First-principles data

Compound, Case, Theory, Remark, Result
low-density amorphous InGaZnO₄ (5.53 g/cm³), "Zn atom (bonded to 5 O; 3.75 Å from the defect) at an O vacancy (charge +2; the missing O was bonded to 2 In, 1 Ga and 1 Zn; nearest metals Ga at 2.2 Å, In at 2.3 Å, In at 2.6 Å, Zn at 3.7 Å and Zn at 3.7 Å)", DFT-r2SCAN, "not checked against measurements; a learned potential made the glass; includes a lasting rearrangement of the glass; without the cell's charged background, about 0.2 eV higher per unit of positive charge; with the core hole its sign may differ", "ΔE_B(Zn 1s, initial state) with respect to the pristine-film Zn average -0.85 eV; defect-induced initial-state shift in the Zn 1s binding energy of the same atom -0.30 eV"
"model SiOCH: methylated a-SiO₂, 2.8 Si-CH₃ nm⁻², 1.4 OH nm⁻²", "methanethiol adsorbed, 1.45 nm² slab cell, gas phase at 10 Pa", transition-state theory on optB88-vdW//r2SCAN+rVV10, not checked against measurements; one patch of a glass that a learned potential made; the slab may have a lower form, "log10(θ) at adsorption-desorption equilibrium for the intact molecule, 250 °C, reactions ignored -5.8"